Calculated properties

Task: estimate the LDA result for perovskite-type CaTiO3 in which hafnium replaces 3 of the titanium atoms in 8 formula units (single SQS, zero stress, space group P1, pseudocubic axes with a ≤ b ≤ c) (remark: the same calculation in r2SCAN+rVV10 missed its lab check; the cell is polar, so this may be a frozen ferroelectric's response).
Answer: soft-mode frequency along the c axis 136 1/cm